| compound | symmetry | case | theory | remark | result |
|---|---|---|---|---|---|
| InBiSb4Se6Te3 | - | 2D sheet, +2.4% in-plane biaxial strain | DFT (PBE) | - | hole mass (harmonic mean over directions) 0.668 m_e |
| tetragonal GeSi2 | I-4m2, tetragonal | +2% [001] uniaxial strain, lateral dimensions fixed | GFN1-xTB (tight binding) | - | hole mass (harmonic mean over directions) 0.239 m_e; energy relative to the unstrained cell 3.296 meV/atom; uniaxial stress, positive in tension 2.302 GPa |
| rhombohedral BiAlO3 | - | - | DFT (PBEsol) | - | hole mass (harmonic mean over directions) 1.573 m_e |
| LiNbO2 | P63/mmc | - | DFT-LDA | - | hole mass (harmonic mean over directions) 0.610 m_e |
| tetragonal ordered Mg0.5Zn0.5Cl2 | P-4m2, tetragonal | - | rev-vdW-DF2 | doubtful | hole mass (harmonic mean over directions) 1.693 m_e |
| orthorhombic Na2MgSe2 | Ibam, orthorhombic | - | LAK | doubtful | hole mass (harmonic mean over directions) 0.724 m_e |
| rhombohedral Mg2HfSiO6 | R3, rhombohedral | - | DFT (PBE) | doubtful | hole mass (harmonic mean over directions) 3.020 m_e |
| cubic Ba2ZrSnO6 | Fm-3m, cubic | - | DFT (PBE) | doubtful | hole mass (harmonic mean over directions) 1.230 m_e |
| trigonal CdZnSeTe | P3m1, trigonal | - | DFT-LDA | - | hole mass (harmonic mean over directions) 0.184 m_e |
| HfGeTa2O8 | Pmm2 | - | rVV10 | - | hole mass (harmonic mean over directions) 1.758 m_e |
| monoclinic TaVO5 | P21/m, monoclinic | at a pressure of 4.5 GPa | DFT (PBEsol) | - | hole mass (harmonic mean over directions) 2.487 m_e |
| CrAl3O6 | R3 | - | SCAN | doubtful | hole mass (harmonic mean over directions) 4.828 m_e |